First-principles data

Crystal	Symmetry	System	Method	WF [eV]
ε-Ag3Sn	Pmmn	(100) surface, 9.6 Å film	PBEsol	4.6
BiSb3Se6	-	Sn on the Sb site (site 1 of 3) in a sheet, 1 of 6 replaced	LDA	5.5